DFT results

- La₂GeSe (space group C2/c): r²SCAN+rVV10 La–Ge nearest-neighbor distance 3.06 Å, La–Se nearest-neighbor distance 3.11 Å
- Y₂Cr₄Si₃C₃ (space group C2/c): DFT-r2SCAN Cr–C nearest-neighbor distance 1.98 Å, Y–C nearest-neighbor distance 2.37 Å, nearest-neighbour Si–Si distance 2.63 Å
- Hg2P2Se6 (space group C2/c): r²SCAN+rVV10 P–Se nearest-neighbor distance 2.17 Å, Hg–Se nearest-neighbor distance 2.60 Å
- Nb₆Mo₅Zn (space group Immm): DFT-r2SCAN Nb–Mo nearest-neighbor distance 2.75 Å, Nb–Zn nearest-neighbor distance 2.81 Å
- Mg₂NbIr₅B₂ (space group P4/mbm): DFT-r2SCAN Ir–B nearest-neighbor distance 2.17 Å, Nb–Ir nearest-neighbor distance 2.67 Å, Mg–B nearest-neighbor distance 2.73 Å
- MnFeZn6 (space group P4/mmm): DFT-r2SCAN Fe–Zn nearest-neighbor distance 2.63 Å, nearest-neighbour Zn–Zn distance 2.64 Å, Mn–Zn nearest-neighbor distance 2.68 Å
- Fr₂Pb₃O₆ (space group C2/m): DFT-r2SCAN Pb–O nearest-neighbor distance 2.24 Å, Fr–O nearest-neighbor distance 3.06 Å
- Na₃NpHf₂N₆ (space group C2/m): DFT-r2SCAN Np–N nearest-neighbor distance 2.12 Å, Hf–N nearest-neighbor distance 2.21 Å, Na–N nearest-neighbor distance 2.55 Å
- Ti₆Ni₅Ga (space group P1̄): DFT-r2SCAN Ti–Ni nearest-neighbor distance 2.38 Å, Ti–Ga nearest-neighbor distance 2.65 Å
- EuAtBr (space group Pnma): r²SCAN+rVV10 Eu–Br nearest-neighbor distance 3.12 Å, Eu–At nearest-neighbor distance 3.55 Å
- LiBaHf₂F₁₁ (space group I4/m): DFT-r2SCAN Li–F nearest-neighbor distance 1.94 Å, Hf–F nearest-neighbor distance 2.00 Å, Ba–F nearest-neighbor distance 2.82 Å
- C₅H₇Cl₃O (space group P2₁/c): r²SCAN+rVV10 C–H nearest-neighbor distance 1.09 Å, C–O nearest-neighbor distance 1.21 Å, C–Cl nearest-neighbor distance 1.77 Å
- Fe₃(H₂)₄(PO₄)₂ (space group P1̄): r²SCAN+rVV10 nearest-neighbour H–H distance 0.76 Å, P–O nearest-neighbor distance 1.54 Å, Fe–O nearest-neighbor distance 1.90 Å
- La₃PdAl₃Si₂ (space group P6̄2m): DFT-r2SCAN Pd–Al nearest-neighbor distance 2.76 Å, Al–Si nearest-neighbor distance 2.87 Å, La–Pd nearest-neighbor distance 3.00 Å
- C12H10Br4Hg2N4 (space group P-1): r²SCAN+rVV10 C–H nearest-neighbor distance 1.08 Å, C–N nearest-neighbor distance 1.29 Å, Hg–N nearest-neighbor distance 2.30 Å, Hg–Br nearest-neighbor distance 2.52 Å
- Rb₅AmO₄ (space group Pmmn): r²SCAN+rVV10 Am–O nearest-neighbor distance 2.18 Å, Rb–O nearest-neighbor distance 2.76 Å
- Li₂PbTeO₆ (space group Pnn2): DFT-r2SCAN Te–O nearest-neighbor distance 1.92 Å, Li–O nearest-neighbor distance 1.96 Å, Pb–O nearest-neighbor distance 2.14 Å
- Ca₂NpIr₃ (space group R3̄m): DFT-r2SCAN Np–Ir nearest-neighbor distance 2.65 Å, nearest-neighbour Ca–Ca distance 3.01 Å
- Ag₂PdF₇ (space group C2/c): DFT-r2SCAN Pd–F nearest-neighbor distance 1.92 Å, Ag–F nearest-neighbor distance 2.05 Å
- CsScH₂As₂O₈ (space group P1̄): DFT-r2SCAN H–O nearest-neighbor distance 0.99 Å, As–O nearest-neighbor distance 1.66 Å, Sc–O nearest-neighbor distance 2.04 Å, Cs–O nearest-neighbor distance 2.99 Å
- NbRu₄Al₃ (space group Pmmm): DFT-r2SCAN Ru–Al nearest-neighbor distance 2.57 Å, Nb–Ru nearest-neighbor distance 2.63 Å
- Ra₄Fe₂S₄I₅ (space group I4/m): r²SCAN+rVV10 Fe–S nearest-neighbor distance 2.27 Å, Ra–S nearest-neighbor distance 3.28 Å, Ra–I nearest-neighbor distance 3.62 Å
- AcNF (space group C2/m): DFT-r2SCAN nearest-neighbour N–N distance 1.46 Å, Ac–N nearest-neighbor distance 2.47 Å, Ac–F nearest-neighbor distance 2.61 Å
- BaBiGaO₄ (space group P2₁/m): DFT-r2SCAN Ga–O nearest-neighbor distance 1.82 Å, Bi–O nearest-neighbor distance 2.11 Å, Ba–O nearest-neighbor distance 2.55 Å
- Ta₆MoPt (space group I4/mmm): DFT-r2SCAN Ta–Mo nearest-neighbor distance 2.80 Å, Ta–Pt nearest-neighbor distance 2.80 Å, nearest-neighbour Ta–Ta distance 2.82 Å
- Na₂SrNpF₈ (space group I4̄m2): DFT-r2SCAN Np–F nearest-neighbor distance 2.28 Å, Na–F nearest-neighbor distance 2.45 Å, Sr–F nearest-neighbor distance 2.47 Å
- C₁₁H₁₅Cl₆NO₃ (space group P2₁): r²SCAN+rVV10 H–N nearest-neighbor distance 1.02 Å, H–O nearest-neighbor distance 1.02 Å, C–H nearest-neighbor distance 1.09 Å, C–O nearest-neighbor distance 1.22 Å, nearest-neighbour C–C distance 1.50 Å, C–Cl nearest-neighbor distance 1.78 Å
- Sr2NiRhCu6 (space group R-3): DFT-r2SCAN nearest-neighbour Cu–Cu distance 2.43 Å, Ni–Cu nearest-neighbor distance 2.44 Å, Rh–Cu nearest-neighbor distance 2.45 Å, Sr–Rh nearest-neighbor distance 2.88 Å
- K₃SmSi₂O₇ (space group P6₃/mcm): DFT-r2SCAN Si–O nearest-neighbor distance 1.62 Å, Sm–O nearest-neighbor distance 2.30 Å, K–O nearest-neighbor distance 2.76 Å
- CrPd4Cu3 (space group P4/mmm): DFT-r2SCAN Pd–Cu nearest-neighbor distance 2.59 Å, Cr–Pd nearest-neighbor distance 2.62 Å
- K₃Sc(PO₄)₂ (space group P3̄): DFT-r2SCAN P–O nearest-neighbor distance 1.51 Å, Sc–O nearest-neighbor distance 2.08 Å, K–O nearest-neighbor distance 2.62 Å
- Ba₂Pt₄Sn₃As (space group P4̄m2): DFT-r2SCAN Pt–As nearest-neighbor distance 2.67 Å, Pt–Sn nearest-neighbor distance 2.67 Å, Ba–Sn nearest-neighbor distance 3.49 Å